Experiment gives unstrained Li3N (P6/mmm) a refractive index of 2.12 (at 589 nm, only one index listed). We ran DFT-LDA on α-trilithium nitride (+2.4% biaxial strain parallel to (0001)) and found that its average electronic part of the relative permittivity is 5.760 and its long-wavelength index of refraction (isotropic average) is 2.400. We ran AK13 on In1 Si1 Te3 (C2/m) (remark: doubtful) and found that its average electronic part of the relative permittivity is 8.669 and its long-wavelength index of refraction (isotropic average) is 2.944. When Ti2N2O (Cmc21) is calculated with DFT (PBEsol), the average electronic part of the relative permittivity is 6.027 and the long-wavelength index of refraction (isotropic average) is 2.455. When LiNbRhIn (F-43m) is calculated with DFT (PBEsol) (remark: doubtful), the average electronic part of the relative permittivity is 26.95 and the long-wavelength index of refraction (isotropic average) is 5.191. We ran r2SCAN+D3(BJ)-ATM on C5H6N2S5 (P-1) (remark: doubtful) and found that its average electronic part of the relative permittivity is 4.389 and its long-wavelength index of refraction (isotropic average) is 2.095. We ran DFT (PBEsol) on CsCuGeF6 (P312) (remark: doubtful) and found that its average electronic part of the relative permittivity is 2.266 and its long-wavelength index of refraction (isotropic average) is 1.506. We ran DFT (PBEsol) on CdZn2Se3 (P3m1) (on the lattice of CdZn2S3) (remark: doubtful) and found that its average electronic part of the relative permittivity is 7.483 and its long-wavelength index of refraction (isotropic average) is 2.736. We ran EV93 on NaBSe2 (I-42d) and found that its average electronic part of the relative permittivity is 5.699, its long-wavelength index of refraction (isotropic average) is 2.387 and its birefringence (n_e − n_o) is -0.067. In experiments on SnO2 (P42/mnm), the refractive index is 2 (mean index). In experiments on SnO2 (rutile, P42/mnm), the electronic permittivity is 3.9. When tin(IV) oxide (P2₁/c) is calculated with SG4 (remark: doubtful), the average electronic part of the relative permittivity is 5.027 and the long-wavelength index of refraction (isotropic average) is 2.242. We ran DFT (PBEsol) on Hg2InAlCl4 (Cm) (remark: doubtful) and found that its average electronic part of the relative permittivity is 6.468 and its long-wavelength index of refraction (isotropic average) is 2.543. When In₂GaAl₂N₅ (indium gallium aluminum nitride) (I4̄m2) is calculated with DFT (PBEsol) (remark: doubtful), the average electronic part of the relative permittivity is 6.713 and the long-wavelength index of refraction (isotropic average) is 2.591. We ran HLE16 on SrIn2CdCl6 (R3) and found that its average electronic part of the relative permittivity is 2.900, its long-wavelength index of refraction (isotropic average) is 1.703 and its birefringence (n_e − n_o) is -0.023.